DFT results

When TaNbV₂C₃ (R3m) is calculated with r2SCAN+SOC (remark: doubtful: it includes the strain energy of another functional's geometry), the ΔHf is -0.59 eV atom⁻¹. We ran DFT-r2SCAN on Ti₅Te₈ (C2/m) and found that its mean atomic volume is 26.1 Å³ per atom. When Cs2TeCl4Br2 (I4/mmm) is calculated with DFT-HSE06, the mean atomic volume is 35.9 Å³ per atom. We ran DFT-PBEsol on Nb₂PtAl₃ (P6₃/mmc) and found that its mean atomic volume is 15.4 Å³ per atom. When Cu5Ir (P4/mmm) is calculated with MACE-MPA-0 (machine-learned potential), the bulk modulus B0 is 152 GPa. When Sc2Si4O11 (P-1) (-1.6% uniaxial strain along [100]) is calculated with G0W0+BSE, the binding energy Eb of the lowest-energy direct exciton is 1.695 eV, the lowest optically allowed excitonic transition energy is 6.293 eV and the index of refraction at 589 nm (excitons included) is 1.622. When KPbTa2O6 (Fm-3m) (+1% uniaxial strain along [110]) is calculated with OFR2, the theoretical bandgap is 0.00 eV. When SiBiSe3 (R-3) is calculated with PET-OMAD-S+D3(BJ) (machine-learned potential), the lowest Γ-point phonon frequency excluding acoustic modes (imaginary reported as negative) is 31.29 cm⁻¹. When VNi (Amm2) is calculated with MS-B86bl, the density of states within about 0.2 eV of the Fermi energy is 1.374 states/eV per atom. When TaNbAs₂ (Imm2) (+2.4% biaxial strain in the (001) plane) is calculated with DFT-r2SCAN, the longest As bond length in the first coordination shell is 2.666 Å and the strain perpendicular to the (001) plane is -2.143 %. When NiIrPt₄Al₈ (P2/m) is calculated with DFT-r2SCAN, the Debye temperature from elastic wave velocities is 392.7 K. When Ga₄TeS₃ (C2/m) (P1 order with 44% unlike pairs) is calculated with rev-vdW-DF2, the ΔHf is -0.61 eV atom⁻¹.